## Si, Ga–Au defect pair (GaSi–AuSi), charge -2, atom: Au with 3 Si at 2.36 Å and 1 Ga at 2.61 Å, part of the defect
HSE06 ΔSCF on r²SCAN geometries results
remark: such values missed their lab check, which had only other elements; the reference defect: the ground state's spin is unsure; one k-point can split like atoms by about 0.3 eV; the frozen core may make Au's shifts too large
Au 4f core-level binding energy shift relative to substitutional Au on the Si site in charge state -1: -0.74 eV

## gas-phase formation of ScH<sub>2</sub>Cl and SiH<sub>3</sub>Cl from ScHCl<sub>2</sub> and SiH<sub>4</sub> via ligand exchange
ωB97M-V//ωB97X-D3(BJ) results
remark: not checked against measurements
ΔH<sub>r</sub>(T = 298 K): 136.0 kJ mol⁻¹
reaction Gibbs energy Δ<sub>r</sub>G at 100 °C and 1 bar: 131.5 kJ mol⁻¹
reaction Gibbs energy Δ<sub>r</sub>G at 200 °C and 1 bar: 130.0 kJ mol⁻¹
reaction Gibbs energy Δ<sub>r</sub>G at 300 °C and 1 bar: 128.4 kJ mol⁻¹
reaction Gibbs energy Δ<sub>r</sub>G at 400 °C and 1 bar: 126.6 kJ mol⁻¹

## cubic Y<sub>2</sub>O<sub>3</sub> (Ia-3), substitutional F on the O site (FO), μ<sub>tot</sub>(q = 0) = 1 μB, μ<sub>tot</sub>(q = -1) = 0 μB, q = 0 in a metastable atomic configuration
r²SCAN results
remark: it has rearranged away from the named sites; such values missed their lab check
Franck–Condon relaxation energy in charge state 0 after a vertical transition from charge state -1: 0.77 eV
dimensionless Huang–Rhys coupling constant S for the defect relaxing in charge state 0 from its charge -1 geometry: 18
energy of the effective phonon mode at charge 0, 1D configuration coordinate for the 0/-1 transition: 34 meV
Franck–Condon relaxation energy in charge state -1 after a vertical transition from charge state 0: 0.72 eV
dimensionless Huang–Rhys coupling constant S for the defect relaxing in charge state -1 from its charge 0 geometry: 17
energy of the effective phonon mode at charge -1, 1D configuration coordinate for the 0/-1 transition: 33 meV

## ordered Hf<sub>0.5</sub>Zr<sub>0.5</sub>O<sub>2</sub> (Pc), H–Al defect pair (H<sub>i</sub>–Al<sub>Zr</sub>), polar orthorhombic phase, Hf and Zr in alternate (001) planes, charge +1, spin 1/2, about C1 symmetry, nucleus: Al with 5 O at 1.85 to 1.97 Å and 1 H at 2.13 Å, part of the defect, 2.52 Å from the atom with the most spin
DD-PBE0 on HSE06 geometries results
remark: a lower, rearranged state exists; the isotropic part lacks core polarization
a<sub>iso</sub>(²⁷Al): -7.02 MHz
²⁷Al anisotropic hyperfine constant b (A∥ = a + 2b): 0.70 MHz

## monoclinic ZrO<sub>2</sub> (P2<sub>1</sub>/c), Mg–C defect pair (MgZr–CO), charge -1, spin 1/2, on the O site with 3 Zr at a mean 2.09 Å, about C1 symmetry, nucleus: Mg with 6 O at 2.03 to 2.43 Å and 1 C at 2.50 Å, part of the defect, 2.5 Å from the atom with the most spin
r²SCAN on HSE06 geometries results
remark: this charge is never the stable one
²⁵Mg nuclear quadrupole coupling constant: -4.89 MHz
local spin population from Voronoi analysis: 0.002 electrons

## gas-phase dissociative ionization e⁻ + Te(NHMe)(NEtMe) → Te(NEtMe) + NHMe⁺ (rearranged) + 2 e⁻
ωB97M-V//ωB97X-D3(BJ) results
remark: not checked against measurements
0 K thermochemical limit for the reaction: 7.92 eV

## one extra Ti atom in 7% F fluorosilicate glass (SiOF), charge state +1, ground-state site in each structural model, averaged over models
r²SCAN results
remark: the glass is a bond-switching model
Ti Bader charge: 1.89 e
total spin moment M<sub>tot</sub>: 1 μ_B

## a shorted capacitor of monoclinic (P21/c) HfO2 (001) between Pt(110) electrodes, 8 cation planes thick, clamped to the polar phase's lattice, twofold axis a along the polar phase's long axis, fcc Pt strained to fit the film, abrupt single-domain model
RPBE on r²SCAN+rVV10 geometries results
remark: the same calculation in HSE06 missed its lab check; the electrode is strained by up to 6.2%; an electrode reconstructed
electron barrier height averaged over both interfaces: 2.06 eV
average p-type Schottky barrier height of the two interfaces: 2.16 eV

## α-Al<sub>2</sub>O<sub>3</sub> (R-3c), Cu–N defect pair (Cu<sub>i</sub>–N<sub>O</sub>), charge +1, spin 1/2, about C1 symmetry, nucleus: N with 4 Al at 1.88 to 2.00 Å and 1 Cu at 1.90 Å, part of the defect, 1.9 Å from the atom with the most spin
r²SCAN on HSE06 geometries results
¹⁴N nuclear quadrupole coupling constant: 2.18 MHz
local spin population from Voronoi analysis: 0.196 electrons

## gas-phase oxygen transfer NbCp(CO)3 + N2O → NbOCp(CO)3 + N2
PW6B95-D3(BJ)//ωB97X-D3(BJ) results
remark: the same calculation in ωB97M-V missed its lab check on transition metals' reaction enthalpies
ΔH<sub>r</sub>(T = 298 K): -336.8 kJ mol⁻¹

## adlayer of NH on the Al-terminated (110) surface of D0₂₃-type ZrAl<sub>3</sub>, cell cross-section 1.47 nm^2
RPBE//rev-vdW-DF2 results
remark: not checked against measurements; the surface itself rearranges; at best metastable in rev-vdW-DF2
E<sub>form</sub> per adsorbate (mean, 16.3 nm⁻², reference states NH<sub>3</sub>(g), H<sub>2</sub>(g)): -0.03 eV

## the reaction Cu(P(CH3)3)(acac)* → Cu(P(CH3)3)* + acac* on Al-terminated θ-CuAl2(001) precovered with 16.4 H per nm², 1.83 nm² cell, acac: acetylacetonate
r²SCAN+rVV10//rev-vdW-DF2 results
remark: the same calculation in rev-vdW-DF2 missed its lab check on clean surfaces' barriers; the surface itself rearranges; a bond is so stretched that an adsorbate may be little more than its pieces; the layer rearranges into a higher form than its reference, and a lower one may exist; an adsorbed state may be short-lived; it may split as it lands; may include a further rebuilding of the surface; further bonds break past the saddle
E<sub>a</sub> from the adsorbed reactant: 0.16 eV

## AlH(CH<sub>3</sub>)<sub>2</sub>* → Al(CH<sub>3</sub>)<sub>2</sub>* + H* step on a NiAl(110) slab with Al/Ni termination and 3.0 Me-amd per nm² already adsorbed, 1.64 nm² cell, Me-amd: N,N'-dimethylacetamidinate
rev-vdW-DF2 results
Al-H separation at the saddle point for the dissociating bond: 1.96 Å
ν‡ (magnitude of the imaginary frequency, fixed slab): 140 cm-1
q<sub>Bader</sub>(ads) at the TS: -0.01 e
zero-point vibrational energy correction to the forward reaction barrier: -0.03 eV

## uncovered (0001) face of cobalt, band of the antisymmetric C-H stretch of CH2 bonded to C and S (mixed with the antisymmetric C-H stretch of CH3 bonded to C; one mode per cell) at the reacting site after the step EtSH → SEt* + H* (EtSH dissociates at a bond to H), supercell cross-section 0.8 nm²
GGA-PBEsol results
remark: not checked against measurements; the product may have lower forms
per-cell infrared absorption intensity for light polarized normal to the surface: 0.0 km/mol

## OH-terminated m-HfO<sub>2</sub>(001) (7.6 bridging OH nm⁻²), Cl atom (bonded to Mo, and to Hf of the surface; accepting an H bond from O) of intact adsorbed MoO2Cl2, adsorbed at an areal density of 0.95/nm²
HSE06 ΔSCF on r²SCAN+rVV10 geometries results
remark: its lab check passed, but had no case like this
BE(Cl 2p3/2) relative to E<sub>vac</sub> of the surface prior to adsorption (single-line experimental calibration): 203.56 eV

## amorphous GeSe<sub>2</sub> network, reaction Ge-Se + HBr → Ge-Br + H-Se of one molecule with one Ge-Se bond, a single 2.44 Å bond, picked for its low product energy, between the attacked Ge (bound to 2 Se) and the leaving Se (bound to 2 Ge, bond angle 94°)
r²SCAN+rVV10 results
remark: not checked against measurements; a learned potential made the glass
reactant complex energy with respect to the isolated molecule and the empty glass: -0.10 eV

## GaAs, vacancy–Sn defect pair (VAs–SnGa), charge +1, spin 1/2, about Cs symmetry, nucleus: As with 3 Ga at 2.44 to 2.46 Å and 1 Sn at 2.73 Å, 5.99 Å from the atom with the most spin
HSE results
remark: this charge is never the stable one; the isotropic part lacks core polarization; in a test radical the isotropic part was over 25% off the all-electron value
⁷⁵As A-tensor principal value closest to zero: 232 MHz
⁷⁵As hyperfine principal component A<sub>2</sub> (ordered by magnitude): 235 MHz
principal HFCC A(⁷⁵As), greatest in magnitude: 308 MHz

## Cu (Fm-3m), ordered Pt-for-Cu substitution (1 per 16 Cu sites), neutral Cu<sub>15</sub>Pt cell with Im-3m symmetry, [110] tension, lateral contraction and shears free to relax
RPBE results
remark: not checked against measurements; earlier instabilities weren't tested
ideal tensile strength (first maximum of the true stress): 4.55 GPa
ε<sub>eng</sub> at peak tensile stress: 7.5 %
ideal tensile strength change (σ<sub>alloy</sub> − σ<sub>host</sub>)/σ<sub>host</sub>: 2.6 %

## B substituting for Si, plus added H, near the interface of the HfO<sub>2</sub>/SiO<sub>2</sub> stack on Si<sub>0.75</sub>Ge<sub>0.25</sub>(001) strained to Si, distance into Si<sub>0.75</sub>Ge<sub>0.25</sub> from interface 1: 0.0 Å (upper (001) face of Si<sub>0.75</sub>Ge<sub>0.25</sub>, SiO<sub>2</sub> overlayer)
HISS results
remark: one site in one model; not checked against measurements
reaction energy ΔE of passivation by atom exchange with H<sub>2</sub> molecules, for a Fermi level in the middle of the Si<sub>0.75</sub>Ge<sub>0.25</sub> band gap (ΔE < 0 if exothermic): -0.99 eV

## adsorbate-free Si<sub>0.5</sub>Ge<sub>0.5</sub>(100) with p(2×2) dimer buckling, one impact of a neutral 50 eV Ar atom, incidence along the surface normal, lateral distance 0.68 Å to the Ge atom 4.4 Å below the top and 1.25 Å to the Si atom 5.8 Å below the top, slab temperature 0 K, at peak projectile force
r²SCAN+rVV10 on r²SCAN geometries results
remark: not checked against measurements; one trajectory, not a mean
potential energy V (zero for the slab at rest with the projectile far away): 32.42 eV

## clean Pt(111) single-crystal surface, ordered monolayer of the carboxylic acid C19H38O2 (R-COOH → RCOO* + ½ H2, R = octadecyl), areal density 3.75 nm⁻², 1-molecule supercell
rev-vdW-DF2 results
remark: this kind of calculation missed its lab check; such changes were mostly too negative
work function change upon coating: -1.83 eV

## initially bare Au(100), after adsorbing 5.9 Cl per nm², reaction 1/2 Cl2(g) → Cl(surface), 1.34 nm² cell
r²SCAN+rVV10 results
remark: this method missed its lab check
average ΔE of reaction over the coverage range from zero to the present coverage: -1.49 eV
average reaction energy from 3.0 per nm² to this coverage: -1.39 eV

## uncovered (111) face of nickel, surface Ni atom (bonded to 9 Ni, and to O of the adsorbate; level with the adsorbate-free surface's top heavy atom; one of 3 alike) beside reacted MoO2Cl2 (split into ClMoO2 (on Ni) and Cl (on Ni)), adsorbed at an areal density of 1.20/nm²
r²SCAN ΔSCF on r²SCAN+rVV10 geometries results
remark: its lab check passed, but had no case like this; its calibration, in a metal, may not carry over; other products may be lower; about the mean of a spin-split line
BE(Ni 2p3/2) relative to the Fermi edge with single-line experimental calibration: 851.98 eV

## gas-phase formation of Zr(CH<sub>3</sub>)<sub>3</sub>Cl and Al(CH<sub>3</sub>)<sub>2</sub>Cl from Zr(CH<sub>3</sub>)<sub>2</sub>Cl<sub>2</sub> and Al(CH<sub>3</sub>)<sub>3</sub> via ligand exchange
ωB97X-D3(BJ) results
Δ<sub>r</sub>S(298 K, 1 bar): 12.1 J/(mol K)
change in zero-point energy on reaction: -2.7 kJ mol⁻¹

## amorphous Al<sub>2</sub>SiO<sub>5</sub> network, reaction Si-O + HCl → Si-Cl + H-O of one molecule with one Si-O bond, one bond chosen as representative, 1.61 Å long, coordination 4 O at the attacked Si and 2 Si at the leaving O, angle at that O 144°
transition-state theory on r²SCAN+rVV10 results
remark: not checked against measurements; a learned potential made the glass; other bonds change too; may be several orders of magnitude too high; the search is unsure in glasses with a metal; rough, as the saddle's unstable mode wasn't resolved; includes a lasting rearrangement of the glass; no tunnelling or back reaction
log10 of the reaction rate per bond in s⁻¹ at 25 °C, in equilibrium with the gas at 1 bar: -37.5

## rutile SnO2 (P42/mnm), Sb on Sn's site next to a vacancy of Sn, charge -2, spin 1/2, about C1 symmetry, nucleus: O with 2 Sn at 2.06 to 2.09 Å, with the most spin
DD-PBE0 on HSE06 geometries results
remark: not fully relaxed
isotropic ¹⁷O hyperfine constant A<sub>iso</sub>: -50.2 MHz
electron–nuclear dipolar coupling constant T for ¹⁷O (A∥ = A<sub>iso</sub> + 2T): -133 MHz
oxygen-17 quadrupole coupling constant (QCC): -14.2 MHz
local spin population from Voronoi analysis: 0.910 electrons

## A-La<sub>2</sub>O<sub>3</sub>, substitutional Cr on the La site (CrLa), total magnetization (μB): 3 for q = 0, 4 for q = -1
HSE results
remark: other motions may carry the capture; the carrier changes its orbital on the way; one vibration describes it poorly; the host also self-traps holes; such barriers missed their lab check, and real ones can be far lower
Marcus-theory energy barrier to hole capture, initial charge -1: 0.17 eV

## hexagonal Zr (P6<sub>3</sub>/mmc), one fluorine atom captured by a single vacancy, vacancies in thermal equilibrium, F<sub>2</sub> partial pressure of 1 bar, neglecting compound formation
PBEsol on rescaled r²SCAN geometries results
remark: not checked against measurements; beyond the dilute limit, so only a formal value
base-10 logarithm of the solid solubility of fluorine at 100 °C in atoms per matrix atom: 25.3
base-10 logarithm of the solid solubility of fluorine at 400 °C in atoms per matrix atom: 12.6
base-10 logarithm of the solid solubility of fluorine at 800 °C in atoms per matrix atom: 6.7

## melt-quenched amorphous InGaZnO<sub>4</sub> (quench rate 3 K/ps), Zn atom (bonded to 5 O; 3.15 Å from the defect) at interstitial H (charge +1; as a hydroxyl; nearest metals Ga at 2.5 Å, In at 2.7 Å, Ga at 2.9 Å, In at 3.1 Å and Zn at 3.1 Å)
r²SCAN results
remark: such values missed their lab check; a learned potential made the glass
QCC C_Q for Zn-67: -13.9 MHz
η<sub>Q</sub>: 0.86

## chlorine-doped 2H-WS<sub>2</sub> (P63/mmc) at a doping level of 3.7×10²⁰ atoms/cm³ (1% S-site substitution), bulk layered crystal, periodic array of neutral dopants, at the undoped r2SCAN+rVV10 lattice, site symmetry m
r²SCAN+rVV10 results
remark: not checked against measurements; another form is close in energy, and other methods may prefer it
average Cl nearest-neighbor distance: 2.590 Å
length of the shortest bond to chlorine: 2.487 Å
max. Cl NN distance: 2.796 Å
magnitude of the Cl off-centring from the lattice site: 0.27 Å
net magnetic moment per dopant: 1 μ_B
average nearest-neighbor distance of the replaced atom in the undoped crystal: 2.409 Å

## non-crystalline In-Ga oxide of metal composition In:Ga = 1:5, O atom (bonded to 1 In and 2 Ga; 3.20 Å from the defect) (the higher in shift of 2 such) at an O vacancy (charge 0; the missing O was bonded to 3 Ga; nearest metals Ga at 1.4 Å, Ga at 1.6 Å, Ga at 2.8 Å, Ga at 3.2 Å and Ga at 3.4 Å)
r²SCAN results
remark: not checked against measurements; a learned potential made the glass; with the core hole its sign may differ
initial-state O 1s core-level binding energy shift relative to the O average in the defect-free film: -0.05 eV
initial-state O 1s core-level binding energy shift relative to the same atom in the defect-free structure: -0.24 eV

## MnCl2(10-14), reaction Mn* + 2 Cl* + C2H6(g) → Mn vacancy + MnCl(C2H5)(g) + HCl(g) at a top Mn atom (originally bonded to 5 Cl), 1.58 nm² cell
HSE06-D3(BJ)//r²SCAN+rVV10 results
remark: r2SCAN+rVV10 missed its lab check on which materials etch
overall ΔE per removed atom: 5.18 eV